r2SCAN+rVV10 predicts that orthorhombic Sr3SnSe4 (Pmm2) has an average Bader charge of Sr of 1.50 e, an average Bader charge of Sn of 0.90 e and an average Bader charge of Se of -1.35 e.

r2SCAN meta-GGA predicts that NbFeRuPt (Pmmm) has an average Bader charge of Nb of 1.38 e, an average Bader charge of Fe of 0.39 e, an average Bader charge of Ru of -0.54 e and an average Bader charge of Pt of -1.23 e.

r2SCAN+rVV10 gives orthorhombic La4SnBiO (Cmcm) an average Bader charge of La of 1.30 e, an average Bader charge of Sn of -1.99 e, an average Bader charge of Bi of -1.77 e and an average Bader charge of O of -1.43 e.

r2SCAN meta-GGA predicts that tetragonal Ti10PtSb5 (I422) has an average Bader charge of Ti of 1.02 e, an average Bader charge of Pt of -2.20 e and an average Bader charge of Sb of -1.59 e.

r2SCAN+rVV10 predicts that monoclinic Rb3Sc2UTe6 (C2/m) has an average Bader charge of Rb of 0.77 e, an average Bader charge of Sc of 1.72 e, an average Bader charge of U of 1.72 e and an average Bader charge of Te of -1.25 e.

r2SCAN meta-GGA gives tetragonal Sc4NbRh5 (P4/mmm) an average Bader charge of Sc of 1.56 e, an average Bader charge of Nb of 1.16 e and an average Bader charge of Rh of -1.48 e.

r2SCAN+rVV10 predicts that orthorhombic La4P3Se (Cmmm) has an average Bader charge of La of 1.68 e, an average Bader charge of P of -1.78 e and an average Bader charge of Se of -1.39 e.

r2SCAN meta-GGA predicts that Hf3Ru2 (P4/mmm) has an average Bader charge of Hf of 1.08 e and an average Bader charge of Ru of -1.62 e.